strontium calcium titanium oxide SrCaTiO4 (I4mm); r2SCAN shifted to the HSE06 gap; static refractive index n(0): 2.06; optical dielectric constant: 4.24; optical constant n at 589 nm: 2.12; birefringence Δn at long wavelengths: 0.036; birefringence at 589 nm: 0.038; Abbe number (νd): 24